DFT results

Task: estimate the MACE-MPA-0 (machine-learned potential) result for NpSn3 in P4/mmm (+1.5% biaxial strain in the (100) plane).
Answer: energy relative to the unstrained cell 3.422 meV/atom and mean in-plane stress, positive in tension 1.415 GPa

Task: estimate the r2SCAN meta-GGA result for trigonal Nb4Ta3Mo2 in P-3m1, trigonal (remark: doubtful).
Answer: density of states within about 0.2 eV of the Fermi level 0.991 states/eV per atom

Q: What does r2SCAN meta-GGA give for Gd3NiAl3Ge2 in P-62m?
A: The magnetic moment is 2.49 μB/atom.

Task: estimate the PET-OMat-S (machine-learned potential) result for Fe13Ni in Amm2.
Answer: lowest optical phonon at the zone centre (negative if imaginary) 70.85 cm⁻¹

Q: What does DFT (PBEsol) give for orthorhombic Ag3BrI2 in Imm2, orthorhombic?
A: The density is 5.700 g/cm³, the mean distance to the nearest neighbour is 2.716 Å, the lattice constant a is 4.506 Å, the lattice constant b is 13.49 Å, the lattice constant c is 6.299 Å and the mean distance from the Ag site to its 4 nearest neighbours is 2.748 Å.

Q: What does r2SCAN+D3(BJ) give for cubic bismuth monoiodide in F-43m, cubic?
A: The formation energy is 0.53 eV/atom.
In experiments on BiI (C2/m), the formation enthalpy is -13.33 kcal/mol (298 K).

Q: What does DFT (PBEsol) give for AmI3 in P63/m?
A: The lowest optical phonon at the zone centre (negative if imaginary) is 36.47 cm⁻¹.

Q: What does HSE06 hybrid DFT give for tetragonal Au2Cu2O3 in I4_1/amd, tetragonal (remark: doubtful)?
A: The largest spin moment on one atom is 0.703 μB.